Simulation summary

* lonsdaleite (carbon) in No. 194: GFN1-xTB (tight binding) C33 1437 GPa, C44 444.9 GPa, ν_H 0.133, Vickers hardness (empirical model) 77.52 GPa, polycrystalline longitudinal elastic wave velocity v_l 18.43 km/s, polycrystalline transverse sound velocity 11.98 km/s; vs measured: C (diamond, Fd-3m): Poisson's ratio = 0.07 (CVD), Knoop hardness = 7000 kgf/mm² (natural), longitudinal speed of sound = 18000 m/s (average value), transverse speed of sound = 12.3 km/s (derived from measured elastic constants)
* Zn4S3Se in No. 156: PBEsol C33 140.1 GPa, C44 27.47 GPa
* WTiS3Se in P3m1: GFN1-xTB (tight binding) C33 78.09 GPa, C44 5.61 GPa, ν_H 0.323
* MgCd2Se3 in No. 156: LDA C33 87.44 GPa, C44 12.43 GPa, ν_H 0.386, polycrystalline longitudinal elastic wave velocity v_l 3.943 km/s, polycrystalline transverse sound velocity 1.699 km/s, Debye temperature derived from elastic moduli 191.6 K
* In2SeS in No. 160: optB88-vdW C33 39.67 GPa, C44 11.89 GPa
* 2H-zinc selenide: LDA C33 138.6 GPa, C44 21.47 GPa, ν_H 0.357, polycrystalline longitudinal elastic wave velocity v_l 4.509 km/s, polycrystalline transverse sound velocity 2.126 km/s, Debye temperature derived from elastic moduli 255.5 K; vs measured: ZnSe (F-43m): longitudinal speed of sound = 4.37 km/s, transverse speed of sound = 2.46 km/s; ZnSe (cubic, F-43m): Debye temperature = 273 K (300 K); ZnSe (zinc blende, F-43m): Poisson's ratio = 0.28
* SiH in P-3m1: LDA C33 16.86 GPa, C44 14.05 GPa, ν_H 0.186
* beryllium in No. 194: PBEsol C33 382.5 GPa, C44 168.2 GPa, direction-averaged Drude plasma frequency 5.747 eV, Drude ħω_p (ab-plane component) 6.116 eV, Drude plasma frequency for light polarized along c 4.928 eV, mean ρ_0 × λ over crystal directions 18.74 10⁻¹⁶ Ω m²; vs measured: C33 = 336.4 GPa (hcp, single crystal), C44 = 163 GPa (hexagonal, single crystal, 298 K, adiabatic)